Calculations on one NO molecule in amorphous SiCN:H dielectric whose H atomic fraction is 21% (represented by Si46N32C26H28) (at one cell's bottleneck, centred 1.83 Å from the nearest atom of the undisturbed glass, closest contact O to H 1.93 Å) with r²SCAN on r²SCAN+rVV10 geometries (remark: not checked against measurements; the glass is a bond-switching model; the search can miss sites where the gas takes an electron or reacts; for the intact gas, which may also react with the glass; the gas reacts beyond the saddle) yield a permeation barrier (highest point on the lowest-barrier path through the glass, relative to the free gas) of 1.18 eV and a diffusion barrier (highest point on the lowest-barrier path through the glass, relative to the lowest-energy site) of 1.30 eV.

With RPBE + harmonic transition-state theory on rescaled r²SCAN geometries and vibrations, we obtain for F_i migration in molybdenum (Im-3m) (under 1 bar of F2, as if the solution stayed dilute and no compound formed) (remark: not checked against measurements) a log10 permeability in atoms/(m·s) at 100 °C of -11.9, a log10 permeability in atoms/(m·s) at 400 °C of 1.3 and a log10 permeability in atoms/(m·s) at 800 °C of 7.5.

With LAK on r²SCAN geometries, we obtain for an O vacancy (charge +1; the missing O was bonded to 1 Ga and 3 Zn; nearest metals Zn at 1.9 Å, Zn at 1.9 Å, Ga at 2.0 Å, Zn at 2.1 Å and Zn at 3.7 Å) in a-GaZnO (Ga:Zn = 1:1) (remark: not checked against measurements; a learned potential made the glass; this form is never the stable one in HSE06) a standard deviation of the full EPR spectrum due to In, Ga and H hyperfine splittings of 6.6 mT, an rms EPR linewidth ΔB_rms (whole pattern, In, Ga and H hyperfine structure, top-contributing nucleus left out) of 3.7 mT and an unpaired-spin participation ratio relative to the cell size (about 160 atoms) of 0.087.

Calculations on the gas-phase reaction Ir(OAc)3 → Ir(OAc)2 + OAc with a collision-limit estimate on ωB97M-V//PBE0-D3(BJ) (remark: not checked against measurements) yield a log10 of the upper-bound first-order rate constant (s⁻¹) in the high-pressure limit at 200 °C of -16.0, a log10 of the upper-bound first-order rate constant (s⁻¹) in the high-pressure limit at 300 °C of -9.7 and a log10 of the upper-bound first-order rate constant (s⁻¹) in the high-pressure limit at 400 °C of -5.3.